At the optB86b-vdW level, Zn2HfGeO6 (R3) shows a calculated VBM–CBM gap of 2.83 eV.
At the LDA level, intermetallic Li2IrIn (F-43m) (at 5 GPa) shows a calculated VBM–CBM gap of 0.00 eV.
According to PBEsol, Ca4 Ge1 N4 (P21/c) (biaxially strained by -3% in the (010) plane) has a calculated VBM–CBM gap of 1.51 eV.
According to PBEsol, potassium niobate (Amm2) has a calculated VBM–CBM gap of 1.92 eV.